Compound	Case	Theory	Remark	net growth per cycle of hafnium at a deposition temperature of 100 °C [atoms/nm²]	net growth per cycle of silicon at a deposition temperature of 100 °C [atoms/nm²]	net growth per cycle of hafnium at a deposition temperature of 200 °C [atoms/nm²]	net growth per cycle of silicon at a deposition temperature of 200 °C [atoms/nm²]	net growth per cycle of hafnium at a deposition temperature of 300 °C [atoms/nm²]	net growth per cycle of silicon at a deposition temperature of 300 °C [atoms/nm²]
thermal ALD of HfSi with HfCl₄ precursor followed by Si₃H₈ co-reactant on HfSi(210) (Si termination, cell with b < c < a)	doses: 10 Pa for 2 s then 100 Pa for 10 s, with 5 s purges	a mean-field microkinetic model on rev-vdW-DF2 (worse than guessing on published processes)	this model missed its lab check; no growth of HfSi; that may be false, as this functional puts deposition too far uphill	0.00	0.00	0.00	0.00	0.00	0.00